RPBE + transition-state theory with r2SCAN vibrations predicts that ZrSi (zirconium monosilicide) (Cmcm, no. 63) (off-stoichiometric, +0.2 at.% Zr) (remark: the same calculation in r2SCAN missed its lab check on diffusion in compounds; a lower path may exist) has an E_a(D_f.u., ∥ c, 300 °C) for net transport of whole formula units, non-tracer of 2.39 eV, a log10 of the mass-transport (not tracer) diffusion coefficient of whole formula units in cm²/s at 100 °C along the c axis of -35.9, a log10 of the mass-transport (not tracer) diffusion coefficient of whole formula units in cm²/s at 300 °C along the c axis of -24.6 and a log10 of the mass-transport (not tracer) diffusion coefficient of whole formula units in cm²/s at 400 °C along the c axis of -21.5.
RPBE + transition-state theory with r2SCAN vibrations gives LaSi2 (I41/amd) (stoichiometric crystal) (remark: the same calculation in r2SCAN missed its lab check on diffusion in compounds; leaves out a mechanism that could be faster; a lower path may exist) an E_a(D_f.u., ∥ c, 300 °C) for net transport of whole formula units, non-tracer of 3.16 eV, a log10 of the mass-transport (not tracer) diffusion coefficient of whole formula units in cm²/s at 100 °C along the c axis of -42.7, a log10 of the mass-transport (not tracer) diffusion coefficient of whole formula units in cm²/s at 300 °C along the c axis of -27.8 and a log10 of the mass-transport (not tracer) diffusion coefficient of whole formula units in cm²/s at 400 °C along the c axis of -23.7.
r2SCAN + transition-state theory with r2SCAN vibrations gives TiSi₂ (titanium disilicide) (Cmcm, no. 63) (off-stoichiometric, +0.2 at.% Ti) (remark: this method missed its lab check on diffusion in compounds; leaves out a mechanism that could be faster; a lower path may exist) an E_a(D_f.u., ∥ c, 300 °C) for net transport of whole formula units, non-tracer of 5.06 eV, a log10 of the mass-transport (not tracer) diffusion coefficient of whole formula units in cm²/s at 100 °C along the c axis of -65.0, a log10 of the mass-transport (not tracer) diffusion coefficient of whole formula units in cm²/s at 300 °C along the c axis of -41.2, a log10 of the mass-transport (not tracer) diffusion coefficient of whole formula units in cm²/s at 400 °C along the c axis of -34.6, a pre-exponential factor of the net-transport (non-tracer) diffusion coefficient of whole formula units along the c axis of 2000 cm²/s and a ΔV* of the net-transport diffusivity of whole formula units (not tracer), along c of 1.96 atomic volumes.
PBEsol + transition-state theory with r2SCAN vibrations gives Ni₅Al₃ (Cmmm, no. 65) (0.2 at.% Ni excess, a < b) (remark: the same calculation in r2SCAN missed its lab check on diffusion in compounds; a lower path may exist) an E_a(D_f.u., ∥ b, 300 °C) for net transport of whole formula units, non-tracer of 3.38 eV, a log10 of the mass-transport (not tracer) diffusion coefficient of whole formula units in cm²/s at 100 °C along the b axis of -46.4, a log10 of the mass-transport (not tracer) diffusion coefficient of whole formula units in cm²/s at 300 °C along the b axis of -30.5 and a log10 of the mass-transport (not tracer) diffusion coefficient of whole formula units in cm²/s at 400 °C along the b axis of -26.1.
PBEsol + transition-state theory with r2SCAN vibrations gives NiSi (Pnma) (0.2 at.% excess Ni) (remark: the same calculation in r2SCAN missed its lab check on diffusion in compounds; a lower path may exist) an E_a(D_f.u., ∥ c, 300 °C) for net transport of whole formula units, non-tracer of 2.33 eV, a log10 of the mass-transport (not tracer) diffusion coefficient of whole formula units in cm²/s at 100 °C along the c axis of -33.4, a log10 of the mass-transport (not tracer) diffusion coefficient of whole formula units in cm²/s at 300 °C along the c axis of -22.4 and a log10 of the mass-transport (not tracer) diffusion coefficient of whole formula units in cm²/s at 400 °C along the c axis of -19.3.